First-principles data

Crystal	Space group	Theory	Theoretical band gap [eV]
In₂Ru₈TiSc₅	P2/m, no. 10	optB86b-vdW	0.00